Calculated properties

We ran SevenNet-0 (machine-learned potential) on Co_Pt (next to 2 Ge, 2 Ni, 2 Pt and 4 Si) in PtNiGeSi [Pm] (1 in 8) and found that its substitutional energy is 0.53 eV.
When the (010) surface of Fe3Co [Cmmm] (5.9 Å film) is calculated with DFT (PBEsol), the specific surface energy is 2.75 J m⁻².
When GeSiC [Imm2] is calculated with PET-OMat-S (machine-learned potential), the formation energy per atom is 0.39 eV atom⁻¹.
We ran hybrid DFT (HSE06) on 1:2 ordered perovskite barium magnesium niobate and found that its computed width of the largest electronic gap close to E_F is 4.232 eV and its computed E_LUMO − E_HOMO is 4.232 eV.
When a neutral Mg-on-Au antisite in Mg6AuAg [P4/mmm] (32-atom cell, from the pure elements) is calculated with DFT (LDA) (remark: doubtful: it includes the strain energy of another functional's geometry), the formation enthalpy is 1.69 eV.
When I_S (next to 2 Mo and 1 Re) in MoReS₂Te₂ [Imm2] (1 in 8) is calculated with DFT (r2SCAN), the average DOS within approximately ±0.4 eV of the Fermi level is 0.380 states/eV per atom.
When neutral V_N (next to 2 Sc and 4 Y) in YScN₂ [C2/m] (32-atom cell, from the pure elements) is calculated with MACE-MPA-0 (machine-learned potential), the formation enthalpy is 2.95 eV.
When neutral Ge_Si in ordered HfVGe₀.₅Si₀.₅ [P4mm] (24-atom cell, from the pure elements) is calculated with PET-MAD-S 1.6 (machine-learned potential), the formation enthalpy is 0.32 eV.